DFT results

- Al2TaNbO8 [Cm]: MACE-MPA-0 (machine-learned potential) (remark: without LO-TO splitting) maximum zone-center phonon frequency (no LO-TO splitting) 888 1/cm
- HfSnSSe3, sheet, strained -1.5% along both in-plane axes: r²SCAN strain energy 5.435 meV/atom, average in-plane stress (tensile positive) -1.359 N/m